Computed values

## CaBiS2Br (C2/m)
r2SCAN+D3(BJ) results
remark: without LO-TO splitting
ω_max(Γ): 306 cm^-1

## In3GaAsPSb2 (Cm), -1.5% biaxial strain in the (001) plane
r²SCAN results
remark: without LO-TO splitting
ω_max(Γ): 341 cm^-1